Computed values

trigonal ScZr2C3 (P-3m1)
functional: DFT-r2SCAN
line resistivity at 8 nm linewidth and 300 K (square cross-section, r2SCAN): 23.8 μΩ-cm

tetragonal NaPtGa2Al4 (P4/mmm)
functional: DFT-r2SCAN
line resistivity at 8 nm linewidth and 300 K (square cross-section, r2SCAN): 23.5 μΩ-cm

tetragonal Hf4Si3AsTe4 (P-42m)
functional: DFT-r2SCAN
line resistivity at 8 nm linewidth and 300 K (square cross-section, r2SCAN): 25.5 μΩ-cm

TiNb2Cu (P4/nmm)
functional: DFT-r2SCAN
line resistivity at 8 nm linewidth and 300 K (square cross-section, r2SCAN): 42.6 μΩ-cm

cubic Dy2RhCu (Fm-3m)
functional: DFT-r2SCAN
line resistivity at 8 nm linewidth and 300 K (square cross-section, r2SCAN): 25.6 μΩ-cm

hexagonal ReOs3B4 (P-6m2)
functional: DFT-r2SCAN
line resistivity at 8 nm linewidth and 300 K (square cross-section, r2SCAN): 14.5 μΩ-cm

Th3P4-type La3S4
functional: DFT-r2SCAN
line resistivity at 8 nm linewidth and 300 K (square cross-section, r2SCAN): 384.2 μΩ-cm

trigonal ScHf2N3 (P-3m1)
functional: DFT-r2SCAN
line resistivity at 8 nm linewidth and 300 K (square cross-section, r2SCAN): 23.8 μΩ-cm

Y2BC2 (I4/mmm)
functional: DFT-r2SCAN
line resistivity at 8 nm linewidth and 300 K (square cross-section, r2SCAN): 22.4 μΩ-cm

rhombohedral Ti4GeB4N (R-3m)
functional: DFT-r2SCAN
line resistivity at 8 nm linewidth and 300 K (square cross-section, r2SCAN): 42.0 μΩ-cm

rhombohedral Mg3Zr8N11 (R-3m)
functional: DFT-r2SCAN
line resistivity at 8 nm linewidth and 300 K (square cross-section, r2SCAN): 47.2 μΩ-cm

rhombohedral ZnIn6SbO12 (R-3)
functional: DFT-r2SCAN
line resistivity at 8 nm linewidth and 300 K (square cross-section, r2SCAN): 89.3 μΩ-cm

TiVB4 (P6/mmm)
functional: DFT-r2SCAN
line resistivity at 8 nm linewidth and 300 K (square cross-section, r2SCAN): 17.8 μΩ-cm

rhombohedral In3GeTe4 (R-3m)
functional: DFT-r2SCAN
line resistivity at 8 nm linewidth and 300 K (square cross-section, r2SCAN): 105.0 μΩ-cm

rhombohedral Mg3Zr4N7 (R3)
functional: DFT-r2SCAN
line resistivity at 8 nm linewidth and 300 K (square cross-section, r2SCAN): 75.4 μΩ-cm

tetragonal Ti4VC5 (I4/m)
functional: DFT-r2SCAN
line resistivity at 8 nm linewidth and 300 K (square cross-section, r2SCAN): 39.4 μΩ-cm